r2SCAN+rVV10 run on otherwise hydrogen-terminated Ge(001) 2x1 surface, reaction SiH3Cl(g) → SiH2Cl* + H* (dissociative adsorption; SiH2Cl goes to the Ge atom and H to the Sn atom) at the two atoms of one dimer (bare Ge and bare Sn), 2.56 nm² cell finished: d(Si–Ge) at the TS (bond formed) = 2.66 angstrom, d(H–Sn) at the TS (bond formed) = 1.94 angstrom, d(Si–H) at the TS (bond cleaved) = 1.70 angstrom, ν_i(TS), lower bound = 144 cm^-1